Formula; Symmetry; System; Functional; Remark; Result
marcasite FeS2; Pnnm, orthorhombic; -1.5% biaxial strain in the (001) plane; GGA-PBE; doubtful; hole effective mass (harmonic mean over directions) 0.873 m_e
rubidium copper telluride RbCuTe; P4/nmm, tetragonal; -0.5% biaxial strain in the (001) plane; PET-OMAD-S (machine-learned potential); without LO-TO splitting; highest Γ-point phonon frequency 137 1/cm
Ti-Ag-Cu compound Ti2AgCu3; P3m1, trigonal; -; WC; -; DOS within ~0.2 eV of EF 0.853 states/eV per atom
nickel magnesium oxide Ni3MgO4; Pm-3n, cubic; -; r²SCAN; -; mean atomic volume 9.2 A^3/atom
yttrium aluminum nitride Y2AlN3; P-3m1, trigonal; -; GGA-PBE; -; mean atomic volume 12.6 A^3/atom
Fe-Co-Pt-Ni compound Fe3CoPt4Ni4; Pmm2, orthorhombic; +2% uniaxial strain along [100]; TPSS; -; net magnetization 1.27 μB/atom
ordered Hf0.5Ti0.5NbN2; P2/m, monoclinic; -0.75% biaxial strain in the (001) plane; r²SCAN; -; "cell length a 5.313 Å; cell length b 3.081 Å; lattice parameter c 5.463 Å; density 9.194 g/cc; average nearest-neighbour interatomic distance 2.165 Å; shortest Hf nearest-neighbour distance 2.175 Å"
WMoO6; -; sheet, +1.5% biaxial strain in its plane; GGA-PBE; doubtful; EA 7.17 eV
NaInO2; R-3m; +0.8% biaxial strain in the (0001) plane; SevenNet-0 (machine-learned potential); -; mean atomic volume 13.1 A^3/atom
KNbNCl; P-6m2; -; GGA-PBEsol; doubtful: the k-mesh, or the interpolation on it, may be too coarse; DOS within ~0.2 eV of EF 0.546 states/eV per atom
ordered SnS1.5Se0.5; P3m1, trigonal; +3% biaxial strain in the (11-20) plane; GW (G0W0@PBE); -; theoretical band gap Eg 1.15 eV
Sn2TiGeS4Se4; C2, monoclinic; -; SCAN; -; hole effective mass (harmonic mean over directions) 0.802 m_e
hafnium tin nitride HfSn2N4; Pm, monoclinic; on the lattice of GeSn2N4; HSE06@PBE; -; theoretical band gap Eg 2.02 eV
Ge2SiN4; P21/m, monoclinic; +2.4% biaxial strain in the (001) plane; LDA; -; "hole effective mass (harmonic mean over directions) 1.240 m_e; ⟨σ∥⟩ (tension positive) 8.961 GPa"
ordered Ba0.5Ca0.5TiO3; Fm-3m, cubic; +3% biaxial strain in the (110) plane; GGA-PBEsol; -; "density 4.923 g/cc; average nearest-neighbour interatomic distance 2.126 Å; shortest Ca nearest-neighbour distance 2.714 Å; longest center-to-vertex distance in the Ca coordination polyhedron 2.848 Å; lattice strain Δd/d0 of the (110) planes -1.834 %"
lanthanum bismuth aluminum oxide LaBiAl2O6; P42/mcm, tetragonal; -3% biaxial strain in the (001) plane; r2SCAN+D3(BJ); -; average electron effective mass 0.42 m_e